crystal	symmetry	case	theory	remark	result
Sc₂ZrAl₆	P6/mmm	Ti substitutional on Zr, on 1 of 6 sublattice sites	r2SCAN+SOC	-	DOS near E_F (about ±0.4 eV) 0.361 states/eV per atom
B20 PtAl	P213	-	rVV10	-	DOS near E_F (about ±0.4 eV) 0.244 states/eV per atom
Y₆RuGa₂	P31m	neutral Ru-on-Ga antisite, 27 atoms/cell	HSE06 hybrid DFT	doubtful: the average over energy may be far from the value at the Fermi level itself, and can even change the other way	DOS near E_F (about ±0.4 eV) 0.729 states/eV per atom
TiTa₆Nb₂	P3̄m1	Hf substitutional on Nb, on 1 of 8 sublattice sites	MS-B86bl	-	DOS near E_F (about ±0.4 eV) 1.385 states/eV per atom
Ru2CoNi2Al5	P4/mmm	neutral Ni vacancy, 40-atom cell	optPBE-vdW	-	DOS near E_F (about ±0.4 eV) 0.510 states/eV per atom; electron spin polarization in an energy window around E_F 3.58 %; largest local spin magnetic moment μ_spin 0.467 μB
Co₃CuAl₄	P4/mmm	Cd substitutional on Al (13-fold site), on 1 of 16 sublattice sites	r2SCAN meta-GGA	-	DOS near E_F (about ±0.4 eV) 0.364 states/eV per atom
Ir₂CuO₆	P4₂/mnm	-	DFT (PBEsol)	-	DOS near E_F (about ±0.4 eV) 0.670 states/eV per atom; VRH shear modulus G 68.40 GPa; isotropic Young's modulus in the Voigt–Reuss–Hill (VRH) scheme 187.5 GPa; C11 259.1 GPa; C12 233.8 GPa; C13 189.8 GPa
In₂Al₄N₃P₃	P1	Sn substitutional on In (site 1 of 2), on 1 of 4 sublattice sites	DFT-LDA	-	DOS near E_F (about ±0.4 eV) 0.146 states/eV per atom
TiCoSi	P-62m	Au substituting for Si (next to 6 Co and 3 Ti), 11.1% Au	HSE06 hybrid DFT	doubtful: the average over energy may be far from the value at the Fermi level itself, and can even change the other way	DOS near E_F (about ±0.4 eV) 0.351 states/eV per atom
TiWSi	Pnma	neutral Si-on-W antisite, 24 atoms/cell	HSE12	-	DOS near E_F (about ±0.4 eV) 0.303 states/eV per atom
BaPtZn₃	I4mm	neutral vacant Zn site (5-fold site), 25 atoms/cell	DFT-LDA	-	DOS near E_F (about ±0.4 eV) 0.479 states/eV per atom
LaYOs₄	F4̄3m	neutral vacant La site, 48 atoms/cell	r2SCAN meta-GGA	-	DOS near E_F (about ±0.4 eV) 1.064 states/eV per atom
Ca2RhIr3Sn4	C222	Pb substituting for Sn (site 2 of 3), 1 in 12	r2SCAN meta-GGA	-	DOS near E_F (about ±0.4 eV) 0.474 states/eV per atom
Mo₃Rh	Pm3̄n	-	SCAN	-	DOS near E_F (about ±0.4 eV) 1.131 states/eV per atom
tetragonal SrCuO₂	-	Sc substitutional on Sr, on 1 of 8 sublattice sites	DFT (PBEsol)	-	DOS near E_F (about ±0.4 eV) 0.175 states/eV per atom
In₆GaBi	P4/mmm	-	PBEsol+D3	-	DOS near E_F (about ±0.4 eV) 0.464 states/eV per atom
Ti₂RhPtCu₂Al₂	P4̄m2	neutral Al-on-Cu antisite (site 2 of 2), 32 atoms/cell	r2SCAN meta-GGA	-	DOS near E_F (about ±0.4 eV) 0.467 states/eV per atom
Co₄Cu₃Ag₃Al₄	P1̄	-	DFT (PBEsol)	-	DOS near E_F (about ±0.4 eV) 0.725 states/eV per atom
TiNb₃C₂N₂	I4/mmm	Mo substitutional on Nb (next to 2 C and 4 N), on 1 of 12 sublattice sites	r2SCAN+SOC	-	DOS near E_F (about ±0.4 eV) 0.424 states/eV per atom
Ba₂AgZn₇	P4̄m2	-	optB88-vdW	-	DOS near E_F (about ±0.4 eV) 0.592 states/eV per atom
LaHfCo₁₀	Pmmm	neutral vacant Co site (site 3 of 5), 24 atoms/cell	r2SCAN meta-GGA	-	DOS near E_F (about ±0.4 eV) 0.870 states/eV per atom; electron spin polarization in an energy window around E_F -59.95 %; net spin magnetization integrated over the cell 28.07 μB; largest local spin magnetic moment μ_spin 1.845 μB
Pt₁₀GeSi₄	P1̄	As substitutional on Si (site 2 of 2), on 1 of 8 sublattice sites	HSE06 hybrid DFT	-	DOS near E_F (about ±0.4 eV) 0.187 states/eV per atom
TaW₄N₅	P6̄m2	neutral Ta-on-W antisite (site 2 of 2), 40 atoms/cell	DFT (PBEsol)	-	DOS near E_F (about ±0.4 eV) 0.426 states/eV per atom
Ag₃In₅Sn	Cm	neutral Ag-on-In antisite (site 3 of 5), 27 atoms/cell	r2SCAN+SOC	-	DOS near E_F (about ±0.4 eV) 0.377 states/eV per atom